r2SCAN+rVV10 run on alpha-cristobalite SiO2 (101) surface, single silanol coverage 4.9 /nm², reaction O-Ni(iPr-amd)* + H2O + H2O → O-Ni(OH)* + HiPr-amd + H2O (co-reactant's ligand exchange; following O-H* + Ni(iPr-amd)2 → O-Ni(iPr-amd)* + HiPr-amd; the grafted Ni is bonded to one O and one OH of the surface; iPr-amd = N,N'-diisopropylacetamidinato), 1.63 nm² cell (remark: not checked against measurements; the reference surface isn't in its lowest form; the reference surface relaxed to a lower form) finished: co-adsorption energy of both molecules before reaction (negative if bound) = -1.81 eV, reaction energy (from the separated reactants to the separated products) = 0.65 eV, reaction energy (from the separated reactants to the adsorbed products, before desorption) = -1.44 eV, desorption energy of both gaseous products = 2.09 eV